We ran r2SCAN on hexagonal Ti6Ga3N2 [P6_3/mcm] and found that its incompressibility is 141 GPa.